hexagonal Co (space group P6₃/mmc, hexagonal), relaxed [0001] tensile loading at a fixed hydrostatic pressure of −2 GPa, stress and strain measured from equilibrium at that pressure | DFT (PBEsol) (remark: past the first instability in PBEsol) | lowest phonon frequency at 12.5% tensile strain (small-supercell wavevectors, translational modes excluded, negative if imaginary): -2.15 THz | lowest phonon frequency at 20% tensile strain (small-supercell wavevectors, translational modes excluded, negative if imaginary): -3.90 THz